DFT results

Compound & Case & Functional & Remark & Result \\
\hline
BPSG oxide with atomic ratios B/Si = 3/14 and P/Si = 2/14 (simulation cell Si28B6P4O75) & reaction B-O + H2O → B-OH + H-O of one molecule with one B-O bond, avg. over 3 typical bond sites & rev-vdW-DF2 on r2SCAN+rVV10 geometries & the same calculation in r2SCAN+rVV10 missed its lab check on reaction energies; the glass is a bond-switching model & energy change on reaction, starting from the free gas and the gas-free glass (negative when favoured) -0.18 eV \\
amorphous HfO2 with 6.7 OH/nm² & reaction HfCl4 → HfCl3* + Cl* at a full inhibitor layer of trimethoxy(phenyl)silane (bound by SiPh(OMe)3 + H* → SiC8H11O2* + CH4O; 2.5 per nm²), slab cell with a surface area of 1.19 nm² & rev-vdW-DF2//r2SCAN+rVV10 & not checked against measurements; one patch of a glass that a learned potential made & reaction energy with the products still adsorbed, referenced to the separated reactants 0.80 eV \\